{"compound": "Al(C2H5)2I adsorbed on Al/Sc-terminated Al3Sc(111)", "method": "rev-vdW-DF2", "remark": "an adsorbate has partly split; some starts fell apart, so it may be short-lived", "shortest bond from adsorbate Al to surface Al [Å]": 2.62, "shortest bond from adsorbate Al to surface Sc [Å]": 2.95, "shortest bond from adsorbate C to surface Sc [Å]": 2.82, "shortest bond from adsorbate H to surface Sc [Å]": 2.26, "shortest bond from adsorbate I to surface Sc [Å]": 3.01, "shortest bond from adsorbate I to surface Al [Å]": 3.04}
{"compound": "Al(acac)I adsorbed on Al-terminated θ-CuAl2(001)", "system": "acac: acetylacetonate", "method": "rev-vdW-DF2", "remark": "the surface itself rearranges", "shortest bond from adsorbate Al to surface Al [Å]": 2.57, "shortest bond from adsorbate O to surface Al [Å]": 1.84, "shortest bond from adsorbate C to surface Al [Å]": 2.10, "longest C-C bond length within the adsorbate [Å]": 1.52, "longest Al-O bond length within the adsorbate [Å]": 1.89, "longest C-O bond length within the adsorbate [Å]": 1.52}